Computed values

crystal & case & functional & remark & adsorption energy before reaction (negative if bound) [eV] & reaction energy (from the separated reactants to the separated products) [eV] & reaction energy (from the separated reactants to the separated products, at the best site found) [eV] & reaction energy (from the separated reactants to the adsorbed products, before desorption) [eV] & desorption energy of the gaseous product [eV] \\
\hline
α-cristobalite SiO2(101) with 4.9 single silanols per nm² & reaction OH* + tBuOH → OtBu* + H2O (surface group's replacement), 1.63 nm² cell & HSE06-D3(BJ)//r2SCAN+rVV10 & not checked against measurements & -0.94 & -0.17 & -0.25 & -0.78 & 0.60 \\